Computed values

Task: estimate the PBE+D3 result for SnSiSe4 in C2.
Answer: hole effective mass (harmonic mean over directions) 0.979 mₑ

Q: What does DFT-PBEsol give for rhombohedral strontium hafnium nickel antimonide (SrHfNi2Sb2) in No. 160 (uniaxially strained by +2% along [1-100])?
A: The unit-cell parameter a is 4.383 Å, the c-axis lattice parameter is 23.59 Å, the ρ is 8.057 g/cm³, the mean distance to the closest neighbouring atom is 2.588 Å, the minimum distance from Ni to its nearest neighbors is 2.373 Å and the first-shell Ni bond distance (max.) is 2.706 Å.

Q: What does GFN1-xTB (tight binding) give for Mo4S7Se in P3m1 (remark: doubtful: it relaxed to a cell whose proportions differ from the given one's by over 8%)?
A: The lowest zone-center optical phonon frequency (negative if imaginary) is 14.88 cm-1.

Q: What does DFT-PBEsol give for Cs6CuAgO2 in P-6m2?
A: The cell volume per atom is 38 Å3/atom.

Q: What does DFT-PBEsol give for tetragonal strontium titanium tin oxide (Sr2TiSnO6) in No. 87?
A: The cell volume per atom is 12 Å3/atom.

Task: estimate the DFT-PBEsol result for Sc3In2N5 in R-3m (+0.8% biaxial strain in the (0001) plane).
Answer: unit-cell parameter a 3.247 Å, c-axis lattice parameter 39.02 Å, ρ 6.075 g/cm³, mean distance to the closest neighbouring atom 2.271 Å, minimum distance from In to its nearest neighbors 2.314 Å and first-shell In bond distance (max.) 2.317 Å

Q: What does PBE+D3(BJ) give for bismoclite (BiOCl) (pressure: 4 GPa)?
A: The unit-cell parameter a is 3.866 Å, the c-axis lattice parameter is 7.061 Å, the ρ is 8.198 g/cm³, the mean distance to the closest neighbouring atom is 2.546 Å, the minimum distance from O to its nearest neighbors is 2.310 Å and the first-shell O bond distance (max.) is 2.310 Å.
In the lab, BiOCl (bismoclite, P4/nmm) at ambient pressure shows a density of 7.72 g/cm³. In the lab, BiOCl (tetragonal, P4/nmm) at ambient pressure shows a = 3.883, c = 7.347 Å.

Q: What does LDA (VWN) give for cubic iron mercury carbide (Fe3HgC) in No. 221?
A: The magnetic moment per atom is 0.9 μB/atom.

Task: estimate the BLYP result for tetragonal ordered CoGe0.5Si0.5 in No. 123 (pressure: 8 GPa).
Answer: cell volume per atom 12 Å3/atom

Q: What does DFT-PBEsol give for orthorhombic tungsten molybdenum oxide (W2MoO9) in No. 65 (sheared by +3.38% between the [001] and [100] axes) (remark: doubtful: the gap is so narrow that the bands may be inverted)?
A: The hole effective mass (harmonic mean over directions) is 1.865 mₑ.

Task: estimate the PBEsol+D3 result for monoclinic ordered Cd0.875Hg0.125Se in No. 8.
Answer: effective mass of electrons 0.05 mₑ

Q: What does rVV10 give for trigonal GeSb4Te7 (-2.4% biaxial strain in (0001), no Poisson relaxation) (remark: without LO-TO splitting)?
A: The highest optical phonon frequency at Γ is 168 cm-1.